Simulation summary

Holmium at the silver position in BeAg2GeSe4 (space group I-4, #82) (Wyckoff position 2c at (0, 0.5, 0.25)) was studied in r2SCAN with HSE06 band edges (remark: further charges may be stable), where its ZPL position for hole capture by a center of charge +1 equals 1.03 eV, its relaxation energy for hole capture in charge state +1 equals 0.39 eV, its average phonon energy ⟨ħω⟩ for hole trapping at a defect of charge +1 equals 20 meV, its classical barrier height Eb for nonradiative h⁺ capture at q = +1 equals 0.26 eV, its photoluminescence peak energy for radiative recombination of a valence-band hole with the defect in charge state +1 equals 0.64 eV and its free-to-bound emission linewidth at 300 K (hole capture in charge state +1) equals 0.34 eV.